Calculated properties

formula	symmetry	case	method	remark	result
tetragonal TiIr4Zn2Ga	P4/mmm	Mg atom occupying a Ti lattice site (MgTi), 1 out of 4	PBEsol	-	substitution energy E_sub 1.98 eV
ScVO4	Cmcm	Nb substituting for V, 1 in 6	HSE06	doubtful	substitution energy E_sub -0.45 eV
monoclinic SrAu3Si2 (100) surface	C2/m	t_film = 21.9 Å	HISS	-	near-Fermi-level density of states (DOS, window half-width ≈ 0.2 eV) 0.246 states/eV per atom
tetragonal Zr4NiGa	P4/mcc	-	r2SCAN	-	unit-cell parameter a 6.625 Å; cell parameter along the c axis 5.311 Å; mass density 7.030 g/cm³; average distance from each atom to its closest neighbor 2.728 Å; average distance from Ni to its 10 nearest neighbors 2.742 Å
Hf2CoAu	P21/m	(010) surface, 4.2 Å film	rMS-RPBEl	doubtful: it includes the strain energy of another functional's geometry	surface energy per unit area 1.83 J/m^2
orthorhombic ordered Sn0.25Si0.25Ge0.5 (010) surface	Pmc21	H-capped slab of thickness 14.2 Å	optB86b-vdW	-	IP 4.30 eV
Ca2Pt2In3Ga	Cm	Ta substituting for Ca (next to 3 Ga, 7 In and 3 Pt), 1 in 8	PBEsol	-	near-Fermi-level density of states (DOS, window half-width ≈ 0.4 eV) 0.429 states/eV per atom
orthorhombic ordered Sn0.5Ge0.25Si0.25O2	Imm2	-	rigid-ion Morse (force field)	without LO-TO splitting	ω_max(Γ) 972 cm⁻¹
orthorhombic Ni4In6BiSb	Amm2	-	r2SCAN	-	ΔHf -0.09 eV per atom
monoclinic Co3PtPd2 (100) surface	C2/m	t_film = 5.5 Å	r2SCAN+rVV10	-	near-Fermi-level density of states (DOS, window half-width ≈ 0.2 eV) 0.861 states/eV per atom; spin polarization near the Fermi level -65.54 %; maximum spin magnetic moment on a single atom 2.205 μB
monoclinic AgCu3	C2/m	-	vdW-DF	-	near-Fermi-level density of states (DOS, window half-width ≈ 0.4 eV) 0.296 states/eV per atom
tetragonal Ag2Al (110) surface	P4/nmm	t_film = 8.1 Å	r2SCAN+rVV10	-	surface energy per unit area 1.25 J/m^2
monoclinic ordered WSnS3.5Se0.5	Cm	neutral Sn-on-W antisite defect (SnW), relative to the pure elements, supercell of 36 atoms	r2SCAN	doubtful: a reported test of magnetic order or of stability may not show what is said of it	ΔEf 0.28 eV
YMnSiN	-	(100) slab, ca. 7 Å thick, in the ordered crystal's own setting	HSE06	doubtful	WF 3.63 eV
orthorhombic Mn4PdNi5	Pmmm	-	BEEF-vdW	-	computed bandgap energy 0.00 eV
rhombohedral Pd4Ag (10-11) surface	R-3m	t_film = 7.1 Å	PBEsol	-	WF 5.00 eV
monoclinic Sr2ZnNSb	P21/m	Al atom occupying a Zn lattice site (AlZn), 1 out of 8	BLYP	doubtful: the cell's symmetry or starting geometry may have kept it from a lower structure	computed width of the largest electronic gap close to EF 0.422 eV; computed E_gap (HOMO-LUMO) 0.000 eV
orthorhombic BiSbSe3	Pmn21	-	rVV10	-	hole effective mass mh* harmonically averaged over directions 0.758 m_0
monoclinic NaZnCdInS4	Cm	-	MACE-MPA-0 (machine-learned potential)	-	mean atomic volume 25.1 Å³/atom
monoclinic ordered Cd0.5Hg0.5S0.75Se0.25	Pm	I atom occupying a Se lattice site (ISe), 1 out of 4	HSE06	doubtful	substitution energy E_sub 0.76 eV
orthorhombic Cu2Ag3Al4	Fmm2	-	PBEsol	-	near-Fermi-level density of states (DOS, window half-width ≈ 0.4 eV) 0.305 states/eV per atom; mixing enthalpy with respect to I4/mmm Cu5Al4 and I4/mmm Ag5Al4 35.63 meV per atom
tetragonal Zr2Zn3	P4/mbm	neutral Zr vacancy (VZr), 30 atoms/cell	r2SCAN+SOC	-	near-Fermi-level density of states (DOS, window half-width ≈ 0.4 eV) 0.613 states/eV per atom
tetragonal HfVAu4 (101) surface	P4/mmm	t_film = 12.8 Å	PET-OMat-S (machine-learned potential)	-	surface energy per unit area 1.63 J/m^2
Li2MgCdBi2	P-4m2	-	r2SCAN	-	unit-cell parameter a 4.829 Å; cell parameter along the c axis 6.790 Å